First-principles data

According to MACE-MPA-0 (machine-learned potential), Ga substituting for Sn in AuCuSnBi in P3m1 (1 in 9) has an energy of substitution of 0.2 eV.

According to PET-OMat-S+D3(BJ) (machine-learned potential), a Pb-for-In substitution (site 2 of 5) in In5AlAs6 in P1 (1/20 substitution) has an energy of substitution of 1.0 eV.

At the r²SCAN level, a Hg-for-Ga substitution in ordered In0.5Ga0.25Al0.25Sb in P1 (1/4 substitution) (remark: doubtful) shows an energy of substitution of 1.0 eV.

At the MACE-MPA-0 (machine-learned potential) level, a B-for-C substitution (next to 3 Ge and 1 Si) in GeSi3C in P1 (1/6 substitution) shows an energy of substitution of -0.4 eV.

According to MACE-MPA-0 (machine-learned potential), Br substituting for S in beta-NaS in P63/mmc (1 in 16) has an energy of substitution of -1.0 eV.

At the rVV10 level, an As-for-Se substitution (site 2 of 4) in NbW3Se8 in P-6m2 (1/24 substitution) shows an energy of substitution of 1.4 eV.

At the GGA-PBEsol level, a Ge-for-Si substitution in beta-Si3N4 (1/12 substitution) (remark: doubtful: it includes the strain energy of another functional's geometry) shows an energy of substitution of 2.8 eV.

At the GGA-PBE level, a Sn-for-Al substitution (next to 1 As and 3 P) in ordered AlP0.75As0.25 in Amm2 (1/16 substitution) (remark: doubtful: it includes the strain energy of another functional's geometry) shows an energy of substitution of 2.0 eV.

At the GGA-PBEsol level, Si substituting for Ga in In2GaAlN4 in I-4 (1 in 4) (remark: doubtful: it includes the strain energy of another functional's geometry) shows an energy of substitution of -1.0 eV.

At the GGA-PBE level, a W-for-Ti substitution in HfZrTiN3 in P3m1 (1/4 substitution) shows an energy of substitution of 3.3 eV.

At the LDA level, a Cr-for-Mn substitution in Sc2MnSe4 in I4_1/amd (1/4 substitution) (remark: doubtful: it includes the strain energy of another functional's geometry) shows an energy of substitution of 0.7 eV.

According to LDA, a F-for-O substitution in thenardite (Na2SO4) (1/16 substitution) (remark: doubtful: it includes the strain energy of another functional's geometry) has an energy of substitution of 1.1 eV.

At the PET-OMat-S (machine-learned potential) level, a Bi-for-Si substitution in fluorite-type CoSi2 in Fm-3m (1/16 substitution) shows an energy of substitution of 3.0 eV.

At the GGA-PBE level, Hg substituting for Ga (site 2 of 3) in InGa3Sb4 in R3m (1 in 12) (remark: doubtful: it includes the strain energy of another functional's geometry) shows an energy of substitution of 0.9 eV.

According to WC, a Ca-for-La substitution in La2NP in R-3m (1/14 substitution) has an energy of substitution of 1.2 eV.

According to SevenNet-l3i5 (machine-learned potential), a B-for-C substitution in HfNbCN in P-6m2 (1/8 substitution) has an energy of substitution of 0.2 eV.

According to r2SCAN+rVV10, Sn substituting for Al in Mg2AlIn in P2/m (1 in 8) has an energy of substitution of -0.4 eV.

According to MACE-MPA-0 (machine-learned potential), an As-for-Se substitution in GeSb2SeTe3 in R3m (at a (0001) biaxial strain of -1.5% (ordered structure's axes), site fraction 1/4) (remark: doubtful: it includes the strain energy of another functional's geometry) has an energy of substitution of 0.6 eV.

At the GGA-PBEsol level, a Sb-for-Te substitution in TiRuTe in F-43m (1/8 substitution) shows an energy of substitution of 0.5 eV.

According to r2SCAN+rVV10, a P-for-Te substitution (site 4 of 4) in ordered Sn0.2Ge0.8Se0.2Te0.8 in Cm (1/12 substitution) has an energy of substitution of 0.5 eV.

According to PET-OMat-S (machine-learned potential), a vanadium-for-W substitution (site 1 of 2) in Zr2W2C3 in R3m (1/8 substitution) has an energy of substitution of -0.5 eV.

According to GGA-PBEsol, a Zn-for-Ga substitution in chalcopyrite CuGaSe2 in I-42d (1/8 substitution) has an energy of substitution of 0.2 eV.

According to PET-MAD-S 1.6 (machine-learned potential), an Al-for-Si substitution in NbSiC2 in R3m (1/7 substitution) has an energy of substitution of -0.2 eV.

At the GGA-PBEsol level, an Al-for-Ga substitution (next to 4 P) in Ga3P2As in P3m1 (1/12 substitution) (remark: doubtful) shows an energy of substitution of -0.3 eV.